Computed values

We ran r2SCAN+rVV10 on a surface C atom (bonded to 6 W; 1.4 Å below the surface's top heavy atom; one of 12 alike) of bare WC(0001), ending in W and found that its shortest bond length C-W is 2.16 Å and its longest bond length C-W is 2.21 Å.